DFT results

- Sc2ZnB6 [P6/mmm]: r²SCAN volume 10 Å³ per atom